{"formula": "YIr", "sg": "Pm-3m", "case": "lattice parameters set to LuIr values", "xc": "SevenNet-0 (machine-learned potential)", "isotropic aggregate VP [km/s]": 4.303, "aggregate shear-wave velocity VS [km/s]": 1.748, "elastic Debye temperature θD [K]": 221.2}
{"formula": "VNiSi", "sg": "F-43m", "xc": "PET-OMat-S (machine-learned potential)", "bulk modulus K [GPa]": 158}
{"formula": "InAl2P3", "sg": "P3m1", "xc": "MACE-MPA-0 (machine-learned potential)", "volume [Å3/atom]": 22.5}
{"formula": "Nb2Co2CuAg", "sg": "Pmma", "case": "applied [100]–[010] shear of +1.5%", "xc": "WC", "total magnetic moment per atom [μ_B/atom]": 0.20}
{"formula": "HfSnO4", "sg": "P-4m2", "xc": "GGA-PBE", "volume [Å3/atom]": 11.8}
{"formula": "SiC", "sg": "P-6m2", "experiment": "SiC (phase not stated): formation enthalpy = -65.3 kJ/mol (298 K)", "xc": "GGA-PBEsol", "enthalpy of formation [eV/atom]": 0.96}
{"formula": "BaCaZr2O6", "sg": "Imm2", "xc": "rigid-ion Morse (force field)", "volume [Å3/atom]": 14.0}
{"formula": "tetragonal CsAuI3", "sg": "I4/mmm", "case": "+2.4% biaxial strain in (100), no Poisson relaxation", "xc": "MACE-MPA-0+D3(BJ) (machine-learned potential)", "energy relative to the unstrained structure [meV per atom]": 3.662, "mean in-plane stress (negative in compression) [GPa]": 0.557}